At the r²SCAN+rVV10 level, Ge1 Sc5 Te5 [C2/m] shows a compression modulus of 60 GPa.
According to r²SCAN+rVV10, Au2 Hg1 S3 Se1 Sn1 [Cm] has a cell volume per atom of 25 A^3/atom.
According to RPBE, the ThCr2Si2-type PuCo2Si2(103) surface has a nitrogen adsorption energy calculated with the RPBE functional of -1.10 eV, an oxygen adsorption energy calculated with the RPBE functional of -1.85 eV and a difference in energy of adsorption (N minus O) at the GGA-RPBE level of 0.75 eV.
According to r²SCAN+rVV10, anti-Ruddlesden–Popper Ba4As2O [I4/mmm] has a cell volume per atom of 32 A^3/atom.
At the HSE06 level, BaTa2O6 [Pmma] shows a calculated Eg of 4.1 eV. In the lab, BaTa2O6 (orthorhombic) shows a band gap of 4.1 eV.
According to r²SCAN+rVV10, K2SnP2 [Ibam] has a compression modulus of 26 GPa.
According to HSE06, spinel Cu2GeO4 [I41/amd] has a formation energy per atom of -1.1 eV/atom.
According to r²SCAN+rVV10, the (101) surface of orthorhombic InS [Pnnm] has a semi-local DFT electron affinity (EA) of 4.06 eV and a semilocal ionisation potential IP = E_vac − EV of 5.22 eV.
According to r2SCAN, the Fe1 Ga4 Tc3(103) surface [P4/mmm] has an E_surf of 1.4 J m-2.
According to HSE06, Cd8 Ir1 Te12 Zn3 [P1] has a calculated Eg of 1.2 eV.
At the r2SCAN level, In3 Rh4 Sc1 [I4/mmm] shows a shear modulus G of 62 GPa and an elastic modulus of 166 GPa.
At the r2SCAN level, Ga3 Ru4 V1 [I4/mmm] shows a formation energy per atom of -0.4 eV/atom.